Simulation summary

Compound	Space group	System	expt.	Theory	Remark	Result
CdLi$_{4}$Na$_{2}$Cl$_{8}$	No. 139	neutral chlorine-on-lithium antisite defect, calculated in a cell of 30 atoms	-	HSE06@PBE	doubtful: the cell, or its vacuum, may be too small for this result	calculated widest band gap in the vicinity of the Fermi level 2.735 eV; calculated energy gap between occupied and unoccupied states 2.735 eV
wurtzite AlN	-	-	formation enthalpy -318 kJ/mol (298.15 K)	r²SCAN	doubtful: it includes the strain energy of another functional's geometry	heat of formation -1.7 eV/atom
BiInAg$_{2}$Li$_{4}$	No. 160	(11$\bar{2}$0) face, 11.6 Å thick layer	-	r2SCAN+SOC	doubtful: it includes the strain energy of another functional's geometry	specific surface energy 0.6 J/m2
ordered CdSe$_{0.2}$Te$_{0.8}$	No. 160	(010) face, 6.8 Å thick layer	-	r²SCAN	doubtful: it includes the strain energy of another functional's geometry	specific surface energy 0.3 J/m2
tetragonal double perovskite GaSr$_{2}$SbO$_{6}$	-	neutral missing antimony atom, 40-atom host supercell, chemical potentials taken from the elemental phases	-	PBEsol+D3(BJ)	doubtful: it includes the strain energy of another functional's geometry	formation energy 11.7 eV
Nb$_{2}$C	No. 164	-	-	GGA-PBEsol	-	density of states within about 0.4 eV of the Fermi energy 0.519 states/eV per atom
ordered W$_{0.5}$Mo$_{0.5}$	No. 65	(100) face, 9.4 Å thick layer	-	optB86b-vdW	-	density of states within about 0.2 eV of the Fermi energy 0.999 states/eV per atom
WTaSe$_{2}$Te$_{2}$	No. 156	neutral interstitial tantalum, calculated in a cell of 24 atoms	-	SCAN	doubtful: the cells may differ in a second way, such as a distortion that only some of them made, so their differences needn't come from the stated change	density of states within about 0.4 eV of the Fermi energy 0.422 states/eV per atom